DFT results

compound & symmetry & system & functional & remark & result \\
\hline
Sr2RhFeSn2 & P-4m2 & - & PBEsol+SOC & not the ground state & electronic density of states near the Fermi level (within about 0.2 eV) 1.060 states/eV per atom; maximum site-projected spin moment 2.270 Bohr magnetons; largest absolute orbital contribution to an atom's magnetic moment 0.082 Bohr magnetons \\
SnPbMg2Se2Te2 & P3m1 & (0001) in-plane biaxial strain of -1% & r²SCAN & - & harmonic average of the effective mass of holes over crystal directions 0.519 m_e; median of the energy distribution of optical transitions 4.077 eV; elastic strain energy 1.541 meV atom⁻¹; average in-plane normal stress (+ tensile, − compressive) -0.755 GPa \\
Ba3NiO4 & R-3c & (0001) in-plane biaxial strain of -0.5% & rigid-ion Morse (force field) & - & average volume per atom 19 Å³ per atom \\
Co4Pd4Ni & I4/mmm & - & EAM (force field) & - & lowest ω_opt(Γ) (< 0 if imaginary) 110.7 cm^-1 \\